[r²SCAN+U, scaled to measurement] hexagonal MgCsCl3 (P63/mmc): r²SCAN+U emission energy Eem of Mn²⁺ = 1.83 eV